compound, space group, case, functional, remark, result
LiSnS2, R-3m, "neutral Li interstitial, 28-atom cell, from the pure elements", MS2, doubtful: it includes the strain energy of another functional's geometry, defect formation enthalpy ΔHf -1.5 eV
Ba2LuInSe5, #4, "neutral indium vacancy (V(In)), 36-atom simulation cell", HSE06, doubtful, calculated width of the largest electronic gap close to EF 1.211 eV
Ag2AlTe3, #9, "neutral aluminum vacancy (V(Al)), 36-atom simulation cell", HISS, -, "near-Fermi-level density of states (DOS, window half-width ≈ 0.4 eV) 0.427 states/eV per atom"
VRh2Pt, #40, "(100)-oriented surface, t_film = 8.6 Å", MS1, -, calculated band gap 0.0 eV